crystal  symmetry  system  method  mean distance from S to 3 Ga neighbours (for the defect's S, 64-site cell, one k-point) [Å]
zinc-blende GaAs  F$\bar{4}$3m, no. 216  Zn-S pair (ZnGa–SAs), 0 charge state, C_3v configuration  HSE06 at r2SCAN's lattice  2.442